Simulation summary

compound & theory & result \\
\hline
V2Se (2L) & r2SCAN+rVV10 & normal stiffness 82.1 GPa/nm; shear stiffness 17.9 GPa/nm; gap between the layers' outermost nuclei 3.04 Å \\
Ge/SiGe (Ge fraction 0.25) heterojunction on a (001) Si0.75Ge0.25 substrate & HSE06+SOC & electron barrier from the first layer into the second -0.347 eV; hole barrier from the first layer into the second 0.784 eV; calculated first layer's gap 0.583 eV; calculated second layer's gap 1.02 eV \\
LaSeF(0001)/WSe2(0001) & r2SCAN+rVV10 with HSE06 band edges & valence offset (film less substrate) 0.753 eV; conduction offset (film less substrate) 1.79 eV \\
cubic CuI(110)/BaTe(100), lattice match 2 & r2SCAN+rVV10 with HSE06 band edges & valence offset (film less substrate) 0.322 eV; conduction offset (film less substrate) 0.834 eV \\